First-principles data

Calculations on Zn substituting for W in WO3 [P-421m] (1 in 8) with optB88-vdW (remark: doubtful: it includes the strain energy of another functional's geometry) yield a substitution energy of 11.03 eV.

With PBEsol, we obtain for ordered Ga₀.₂Al₀.₈As₀.₂Sb₀.₈ [Imm2] a me* of 0.08 mₑ.